Calculations on Cu<sub>2</sub>GeTe<sub>3</sub> (space group Imm2, No. 44) (biaxial ε<sub>∥</sub> = +1%, (010) plane) with r²SCAN yield a softest optical mode frequency at q = 0 (negative if unstable) of 49.70 cm^-1.
Calculations on ordered CaAuAs<sub>0.5</sub>P<sub>0.5</sub> (space group P3m1, No. 156) with SG4 yield a softest optical mode frequency at q = 0 (negative if unstable) of 24.58 cm^-1.
Calculations on ordered ZnS<sub>0.6</sub>Se<sub>0.4</sub> (space group R-3m, No. 166) with PBEsol yield a softest optical mode frequency at q = 0 (negative if unstable) of -53.76 cm^-1.
Calculations on cubic antiperovskite Ca3GeO (space group Pm-3m) (at 8 GPa) with r²SCAN yield a softest optical mode frequency at q = 0 (negative if unstable) of 131.5 cm^-1.
With r²SCAN, we obtain for LaYCN<sub>2</sub>O<sub>2</sub> (space group P3m1, No. 156) (under 20 GPa pressure) a softest optical mode frequency at q = 0 (negative if unstable) of 94.55 cm^-1.
With rVV10, we obtain for Hf<sub>2</sub>TiTe<sub>6</sub> (space group P-3m1, No. 164) a softest optical mode frequency at q = 0 (negative if unstable) of 18.86 cm^-1.
Calculations on CaCuSi<sub>3</sub> (space group I4mm, No. 107) with PBEsol yield a softest optical mode frequency at q = 0 (negative if unstable) of 129.2 cm^-1, a phonon-induced electrical resistivity parallel to the basal plane at room temperature of 9.664 μΩ cm, a 300 K lattice-scattering resistivity along c of 39.86 μΩ cm, an electron-phonon coupling parameter of 0.357 and an electron MFP at room temperature of 13.79 nm.
With PBEsol, we obtain for ScBiSe (space group I4/mmm, No. 139) a softest optical mode frequency at q = 0 (negative if unstable) of -33.24 cm^-1.
With PBEsol, we obtain for Cs<sub>2</sub>PdTe<sub>2</sub> (space group Immm, No. 71) a softest optical mode frequency at q = 0 (negative if unstable) of 36.40 cm^-1, an orientationally averaged electronic relative permittivity ε<sub>r</sub>,∞ of 7.523 and a directionally averaged long-wavelength refractive index of 2.743.
With r²SCAN, we obtain for Al<sub>2</sub>TeSe<sub>4</sub> (space group I4/m, No. 87) (under 0.5 GPa pressure) a softest optical mode frequency at q = 0 (negative if unstable) of 93.73 cm^-1, a κ<sub>l</sub>,avg (300 K) of 4.942 W/m·K, a basal-plane (⊥ c) lattice thermal conductivity at room temperature of 4.145 W/m·K, a κ<sub>ph</sub> ∥ c at room temperature of 6.537 W/m·K and a mean phonon thermal conductivity κ<sub>ph</sub> at room temperature, excluding phonon-isotope scattering of 5.071 W/m·K.
With PBEsol, we obtain for CaCdOTe (space group P6<sub>3</sub>mc, No. 186) a softest optical mode frequency at q = 0 (negative if unstable) of 39.05 cm^-1.
Calculations on HfPdNiCu (space group Pmmm, No. 47) with PBEsol yield a softest optical mode frequency at q = 0 (negative if unstable) of 81.83 cm^-1.